Calculated properties

compound; case; method; remark; result
bare W(110) surface; "reaction [S]* + Hf(MeCp)2Me(OMe) → Me* + [S]Hf(MeCp)2(OMe)* (Hf(MeCp)2Me(OMe) = methoxo(methyl)bis(methylcyclopentadienyl)hafnium) at a full inhibitor layer of butanethiol (bound by BuSH → C4H9* + S* + ½ H2; 2.7 per nm²), cell footprint 1.48 nm²"; rev-vdW-DF2//r2SCAN+rVV10; not checked against measurements; "reaction energy before product desorption, relative to the separated reactants 0.58 eV; ΔE, separated reactants → separated products 3.62 eV"
SiGe (space group F-43m) doped with B to 1.5×10²¹ cm⁻³ (6.25% substitution of Ge); ordered alloy, periodic dopants in charge state q = 0, undoped lattice parameters from r2SCAN, w/o SOC; DFT-r2SCAN; the same calculation in HSE06 missed its lab check; "plasma effective mass of holes (undoped host, rigid bands, same carrier density) 0.347 m_e; bare plasma energy for the same number of holes in the rigid bands of the undoped host 2.41 eV"
regular Si-O bond near the interface of SiO2 on the polar faces of 4H-SiC; 0.1 Å into the amorphous SiO2 from interface 1, the Si face, (0001), of 4H-SiC against SiO2, total charge 0, reaction: Si-O + H2 → Si-H + H-O; DFT-HSE06; "one path at one site in one model; not checked against measurements"; activation energy of the reverse reaction 0.78 eV
hydroxylated m-ZrO2(-111) surface (4.5 bridging OH/nm²); "reaction EtOH → OEt* + H* (by O-H scission; EtOH = ethanol), cell footprint 1.33 nm²"; rev-vdW-DF2//r2SCAN+rVV10; not checked against measurements; reaction energy before product desorption, relative to the separated reactants -0.86 eV
adsorbed PH2 on Al/Co-terminated CoAl(110); -; rev-vdW-DF2; -; "Bader charge on the adsorbate (net) -0.31 e; work function shift on adsorption at 1 adsorbate per 0.91 nm² -0.23 eV; ω_max of the adsorbate (harmonic) 2244 cm^-1"
glassy InGaZnO4; "Zn atom (bonded to 5 O; to 4 O without the defect; 3.78 Å from the defect) at interstitial H (charge -1; as a hydroxyl; nearest metals Zn at 2.3 Å, Ga at 2.4 Å, Zn at 2.6 Å, Ga at 2.7 Å and Zn at 2.7 Å)"; DFT-r2SCAN; "not checked against measurements; a learned potential made the glass; the structure isn't a minimum in HSE06; it may ionize in a larger cell; metals trap two of the electrons, and in HSE06 such forms are almost never as stable as charge +1; includes a lasting rearrangement of the glass; without the cell's charged background, about 0.2 eV higher per unit of positive charge; with the core hole its sign may differ"; "Zn 1s XPS binding energy shift (initial-state approximation) referenced to the mean of all Zn sites in the defect-free film 0.13 eV; defect-induced initial-state shift in the Zn 1s binding energy of the same atom 0.17 eV"
cyclo[C(CHCH)CCHCHCH](ads) + O(ads) → cyclo[C(CHC)CCHCHCH](ads) + OH(ads) on Rh(211); -; RPBE//rev-vdW-DF2; not checked against measurements; energy of reaction with all species adsorbed separately -0.28 eV
gaseous SnO2; name: tin dioxide; ωB97M-V//ωB97X-D3(BJ); -; "O 2p character of the added electron's orbital in the geometry-optimised anion 65 %; Sn 5s character of the added electron's orbital in the geometry-optimised anion 19 %; Sn 5p character of the added electron's orbital in the geometry-optimised anion 10 %; fraction of the relaxed anion's excess-electron orbital outside the occupied free-atom shells 5 %; √⟨r²⟩ of the excess-electron orbital at the anion's equilibrium structure 1.9 Å"
H2O adsorbed on the (10-10) face of β-Si3N4 carrying 4.5 × 10¹⁴ cm⁻² NH2 and 4.5 × 10¹⁴ cm⁻² NH; adsorbed as the whole molecule, 0.76 per square nanometre; r2SCAN+rVV10; -; "d_min(H···N) for O-H···N hydrogen bonds donated by the adsorbate 1.84 Å; largest Δd(O-H) on adsorption 0.029 Å"
amorphous HfO2 with 6.7 OH per nm²; "band of the torsion of OH bonded to Hf (mixed with the bend of OH bonded to two Hf; the higher in wavenumber of 2 such; one mode per cell), 1.2 nm² cell"; rev-vdW-DF2; "not checked against measurements; one small patch, and a learned potential made the glass"; integrated IR absorption intensity per cell, polarised along the surface normal 47 km/mol
CH3CHOH on Ir(111); -; RPBE//rev-vdW-DF2; the same calculation in rev-vdW-DF2 missed its lab check; formation energy relative to CH4(g), H2O(g) and H2(g) 2.34 eV
fluorine substituting for oxygen in amorphous indium gallium zinc oxide (In:Ga:Zn = 3:2:1); O site originally coordinated by Zn (2.01 Å) and two In (2.04, 2.10 Å), EF at the CBM, referenced to ½F2 and ½O2; HISS; "a learned potential made the glass; not checked against measurements; one site in one model"; "E_form, charge state +1 -1.25 eV; E_form, charge state -1 -0.27 eV"
pair of neutral Ir and Hg atoms in vacuum; lowest electronic state found, head-on collision, vs. center-of-mass energy; scalar-relativistic CCSD(T); "not checked against measurements; lacks spin-orbit coupling, which matters here; less sure, as one determinant describes the pair poorly"; "closest-approach distance at 3 eV 2.057 Å; closest-approach distance at 10 eV 1.821 Å; closest-approach distance at 100 eV 1.287 Å"
surface reaction Mo(HF)NF3(ads) → MoNF3(ads) + HF(ads) on Mo/N-terminated β-Mo2N(001); -; harmonic transition-state theory on optB88-vdW//rev-vdW-DF2; "the same calculation in rev-vdW-DF2 missed its lab check on barriers; a lower minimum than the products' lies just after the saddle"; log₁₀(k_−1/s⁻¹), reverse step, per site with θ = 1 for each reacting adsorbate, T = 300 °C 9.9
amorphous Si-O-C network in which 9% of the atoms are C and none are H (model stoichiometry Si42C10O64); one triplet O2 molecule, static geometry at the minimum-energy site of one simulation cell, centre 3.1 Å from the closest atom of the guest-free glass, closest contact O···O = 3.02 Å; r2SCAN+rVV10; "the glass is a bond-switching model; the search can miss sites where the gas takes an electron or reacts"; "molecular Bader charge -0.01 e; guest-to-free-molecule spin moment ratio 0.99; intramolecular bond length 1.223 Å; max. atomic displ. (host atoms) 0.02 Å; glass deformation energy E_def 0.00 eV"
hydroxylated α-Al2O3 (0001) facet with bridge-bonded OH at a surface concentration of 15.3/nm²; "surface O atom (bonded to H and 2 Al, and to Ti of the adsorbate; 0.1 Å above the adsorbate-free surface's top heavy atom; one of 2 alike) beside the adsorbed product of the step O-H* + Ti(OiPr)4 → O-Ti(OiPr)3* + iPrOH, areal coverage of 0.73 per square nanometer"; HSE06 ΔSCF on r2SCAN+rVV10 geometries; "its lab check passed, but had no case like this; the product may have lower forms"; "EB(O 1s) (adsorbate-free surface E_vac = 0, calibrated to one experimental line) 536.01 eV; O 1s binding energy shift relative to the substrate peak 1.86 eV"
antipolar orthorhombic (Pbca) HfO2 with Si on 6.25% of the cation sites; clamped to the polar phase's (001) plane at -1% biaxial strain, in its own lowest orientation, one quasi-random Hf30Si2O64 cell; DFT (LDA); not checked against measurements; "shortest pseudocubic lattice parameter 4.899 Å; length of the middle pseudocubic axis 5.001 Å; max(apc, bpc, cpc) 5.155 Å"
α-Ti; substitutional vanadium atom; RPBE; the same calculation in PBEsol missed its lab check; "lowest eigenvalue of the elastic dipole tensor (positive for lattice expansion) -2.7 eV; middle principal value of the elastic dipole tensor Pij (positive = expands the crystal) -2.7 eV; maximum eigenvalue of the elastic dipole tensor Pij (positive = expansive) -2.3 eV"
polar orthorhombic (Pca21) HfO2 with La on 12.5% of the cation sites, Ce on 6.25% of the cation sites and compensating vacancies on 3.12% of the O sites; stress-free, one quasi-random Hf26La4Ce2O62 cell, single domain, axis 1 the long one and 3 along the polarization as counted from fluorite; DFT-HSE06; "not checked against measurements; the polar phase is strongly distorted"; "piezoelectric charge coefficient (d33) -1.3 pm/V; piezoelectric charge coefficient (d31) -3.5 pm/V; piezoelectric charge coefficient (d32) -1.0 pm/V; piezoelectric charge coefficient (d15) 0.6 pm/V; piezoelectric charge coefficient (d24) 5.1 pm/V; effective piezoelectric coefficient d33,f of a clamped film along c -2.53 pm/V"
gas-phase ion-pair dissociation e⁻ + CHF2CF2 → C2HF3⁺ + F⁻ + e⁻; parent molecule: 1,1,2,2-tetrafluoroethyl radical; r2SCAN-D4//ωB97X-D3(BJ); not checked against measurements; thermochemical onset at 0 K 9.11 eV
reaction 2 Co(iPr-dad)2(g) + SiCl4(g) → Co2Si(s) + 4 CH3CN(g) + 2 C2H4(g) + 10 C2H2(g) + 4 H2(g) + 4 HCl(g) + 4 NH3(g); iPr-dad: 1,4-diisopropyl-1,4-diazabutadiene; optB88-vdW//rev-vdW-DF2; this method missed its lab check, putting depositions too far uphill; "reaction energy (electronic) 32.82 eV; reaction free energy ΔG(T = 200 °C, pi = 1 bar for each gas) 11.17 eV; reaction free energy ΔG(T = 300 °C, pi = 1 bar for each gas) 7.27 eV; reaction free energy ΔG(T = 400 °C, pi = 1 bar for each gas) 3.36 eV"
amorphous Ta2O5; reaction Ta-O + H2O → Ta-OH + H-O of one molecule with one Ta-O bond, at one 1.81 Å bond picked as typical, with the attacked Ta bonded to 5 O, and the leaving O to 2 Ta at an angle of 141° to the bond; r2SCAN+rVV10; "this method missed its lab check on reaction energies; a learned potential made the glass; the search is unsure in glasses with a metal; the attacked bond doesn't fully break"; E(product) − E(empty glass) − E(free molecule) -0.08 eV
pristine p(2×2)-reconstructed Si(100) with buckled dimers; "Hf atom (in C9H24HfN3; bonded to 3 N, and to Si of the surface) of the adsorbed product of the step Hf(NEtMe)4 → Hf(NEtMe)3* + NEtMe*, areal coverage of 0.85 per square nanometer"; PBEsol ΔSCF on r2SCAN+rVV10 geometries; "not checked against measurements; the product may have lower forms; less sure, as electrons probably drifted into a level that the hole pulls down; less sure for a transition metal in a compound"; Hf 4f7/2 binding energy shift relative to Hf bonded to 4 N in gas-phase Hf(NEtMe)4 0.65 eV
TiN(100) (clean surface); "reaction [C2H5O]* + MoO2Cl2 → Cl* + [C2H5O]MoO2Cl at a full inhibitor layer of ethanol (bound by EtOH → C2H5O* + ½ H2; 6.7 per nm²), in-plane cell area 1.78 nm², pressure of the gas 10 Pa"; transition-state theory on optB88-vdW//r2SCAN+rVV10; "not checked against measurements; its electronic state is in doubt; the adsorbed precursor is ionized, so this holds only at about one per cell; with estimated vibrations"; "Arrhenius parameter Ea for the rate constant from the adsorbed state at 400 °C 1.70 eV; log10 of the rate constant from the adsorbed state in s⁻¹ at 400 °C -2.2"